Within PBEsol, KGe2H3O5 [P1, triclinic] is found to have a static dielectric constant κ of 9.8.
Within SevenNet-0 (machine-learned potential), BaBSe3 [P1] is found to have a bulk modulus B0 of 16 GPa.
Al [R-3m, rhombohedral] was studied in PET-OMat-S (machine-learned potential) (remark: without LO-TO splitting), where its highest optical phonon frequency at Γ equals 421 cm⁻¹.
Within CHGNet 0.3.0 (machine-learned potential), antiperovskite SnCa3O [Pm-3m, cubic] (-3% [111] uniaxial strain) is found to have an energy relative to the unstrained structure of 3.647 meV atom⁻¹ and a uniaxial stress (tension positive) of -1.795 GPa.
Within optB88-vdW, Fe5Ti [F-43m, cubic] (P = 5 GPa) is found to have a density of states within about 0.2 eV of the Fermi energy of 1.180 states/eV per atom, a spin polarisation in the vicinity of the Fermi level of -29.34 % and a largest local magnetic moment (spin contribution) of 2.728 μ_B.
Within PBEsol, Sc2CdSe4 [P-42m, tetragonal] (at the lattice parameters of CdGa2Se4) is found to have a lowest zone-centre optic mode frequency (negative when imaginary) of 31.36 cm⁻¹, an orientationally averaged electronic relative permittivity εr,∞ of 7.617, a polarization-averaged long-wavelength refractive index of 2.760 and a birefringence (ne − no) of -0.009.
Within PBEsol, AgSeF6 [Fm-3m, cubic] is found to have a Poisson's ratio (Voigt–Reuss–Hill average) of 0.379.
AlLuSc2O6 [R-3, rhombohedral] was studied in PBEsol, where its polarization-averaged long-wavelength refractive index equals 2.076 and its birefringence (ne − no) equals -0.234.